Computed values

low-density a-InGaZnO₄ model with ρ = 4.75 g·cm⁻³, In atom (bonded to 5 O; 2.97 Å from the defect) at an O vacancy (charge +2; the missing O was bonded to 1 Ga and 2 Zn; nearest metals Ga at 2.5 Å, Zn at 2.8 Å, Zn at 2.9 Å, In at 3.0 Å and Ga at 3.7 Å) / DFT-r2SCAN (remark: not checked against measurements; a learned potential made the glass; without the cell's charged background, about 0.2 eV higher per unit of positive charge; with the core hole its sign may differ) / initial-state In 1s binding-energy shift (relative to its element's mean in the defect-free film) 0.59 eV / initial-state In 1s binding-energy shift (relative to the same atom without the defect) 0.52 eV